DFT results

When HfRuFeAl (F-43m) is calculated with PET-OMat-S (machine-learned potential), the formation energy is -0.51 eV atom⁻¹.

When Tl2PtBr4Cl2 (#139) is calculated with DFT-PBEsol, the formation energy is -0.75 eV atom⁻¹.

We ran DFT (LDA) on RuRh3 (#139) and found that its formation energy is 0.02 eV atom⁻¹.

When Au5Cu (P-62m) is calculated with DFT-PBEsol, the formation energy is 0.01 eV atom⁻¹.

When ordered Ti0.5Hf0.5B (#38) is calculated with DFT-r2SCAN, the formation energy is -0.82 eV atom⁻¹.

We ran PET-MAD-S 1.6 (machine-learned potential) on NbMo5PtAg (#25) and found that its formation energy is 0.10 eV atom⁻¹.

When TaRu3 (I4/mmm) is calculated with DFT-r2SCAN, the formation energy is -0.14 eV atom⁻¹.

When ZrTe4 (P4/mcc) is calculated with DFT-PBEsol, the formation energy is -0.59 eV atom⁻¹.

When ordered Ga0.2Sc0.6Al0.2N (#1) is calculated with DFT-r2SCAN, the formation energy is -1.50 eV atom⁻¹.

We ran PET-OMAD-S (machine-learned potential) on ScTi2B4 (Immm) and found that its formation energy is -0.86 eV atom⁻¹.

When CsBaAs (#129) is calculated with DFT-r2SCAN, the formation energy is -0.97 eV atom⁻¹.

We ran DFT-PBEsol on TiMoCu2 (Imm2) and found that its formation energy is 0.15 eV atom⁻¹.

When CaMg2CdO4 (Cmmm) is calculated with DFT-PBEsol, the formation energy is -2.31 eV atom⁻¹.

When SrCdSSe (#160) is calculated with DFT-r2SCAN, the formation energy is -1.52 eV atom⁻¹.

We ran SevenNet-0 (machine-learned potential) on ordered MgS0.8Te0.2 (#119) and found that its formation energy is -1.29 eV atom⁻¹.

We ran PET-OMat-S (machine-learned potential) on Cu2HfSTe2 (#12) and found that its formation energy is -0.62 eV atom⁻¹.

We ran RPA@r2SCAN on SnB2O3H2 (#157) and found that its formation energy is -1.50 eV atom⁻¹.

When Sc2Si (#164) is calculated with RPA@r2SCAN, the formation energy is -0.14 eV atom⁻¹.

We ran DFT-HSE06 on Sc2Se3 (C2/m) and found that its formation energy is -1.90 eV atom⁻¹.

We ran DFT-r2SCAN on strontium zinc oxide (#63) and found that its formation energy is -2.32 eV atom⁻¹.

When Ba2Fe2OS2F2 (#139) is calculated with DFT (LDA) (remark: doubtful: it includes the strain energy of another functional's geometry), the formation energy is -2.16 eV atom⁻¹.

When IrPtAl2 (#225) is calculated with optB88-vdW, the formation energy is -0.93 eV atom⁻¹.

When KBa2SbO (#123) is calculated with DFT-HSE06, the formation energy is -1.60 eV atom⁻¹.

When RbK2Cu3AsP (#160) is calculated with DFT-r2SCAN, the formation energy is -0.41 eV atom⁻¹.